* SiO2(0 0 1) slab (C2/m, #12), top layer a half-occupied layer of O, then 2 Si, from the bulk band edges: HSE06 E_vac − E_CBM 3.3 eV [lab value: SiO2 (phase not stated): electron affinity = 0.9 eV]
* HgCdO2(1 0 0) slab (C2/m, #12), top layer O, then HgCd, from the bulk band edges: HSE06 E_vac − E_VBM 6.6 eV
* CsK2Ho(PO4)2 (P-3m1, #164), oxygen interstitial, in the growth that favours it most: r2SCAN with HSE06 band edges E_form (E_F at midgap) 2.75 eV
* Ti6Mo2Zn(4 0 -3) slab (C2/m, #12), top layer Ti6Mo2Zn, then Ti6Mo2Zn: r2SCAN displacement of surface molybdenum atoms away from the middle of the slab -0.17 Å, displacement of surface zinc atoms away from the middle of the slab -0.23 Å
* Mg2Rh5ZnB2 (P4/mbm, #127), neutral magnesium vacancy, Mg-rich: r2SCAN defect formation enthalpy ΔH_f 3.1 eV
* sodalite-type Cd4Al6O12Te(1 0 0) slab, top layer a half-occupied layer of Al, then 2 Cd: r2SCAN displacement of surface aluminum atoms away from the middle of the slab -1.94 Å
* Lu0.5Bi0.5VO4 (I4_1/a, #88), random alloy: r2SCAN mean nearest-neighbor Lu–O bond distance 2.34 Å, mean nearest-neighbor Bi–O bond distance 2.43 Å
* Ca2TiO4 (Pnma, #62), calcium-on-titanium antisite, in the growth that favours it most: r2SCAN with HSE06 band edges (remark: further charges may be stable) formation energy at the VBM for charge state +1 2.98 eV, formation energy at the VBM for charge state 0 4.30 eV, formation energy at the VBM for charge state -1 5.58 eV, formation energy at the VBM for charge state -2 8.42 eV